Simulation summary

Li3N [P6/mmm]
functional: r2SCAN+D4
formation energy from the elements: -0.47 eV/atom
measured: formation enthalpy -164.93 kJ/mol (298 K, solution calorimetry)

2-manganese tetraphosphide
functional: MS2
formation energy from the elements: -0.39 eV/atom

LuSi (lutetium monosilicide) [Cmcm, no. 63]
functional: HSE06 hybrid DFT
formation energy from the elements: -0.83 eV/atom

Li(H2SeO3)(HSeO3) (lithium trihydrogen selenite) [Pc, no. 7]
functional: DFT (PBEsol)
formation energy from the elements: -1.13 eV/atom
measured: formation enthalpy -1371.7 kJ/mol (single crystal, 298.15 K, solution calorimetry)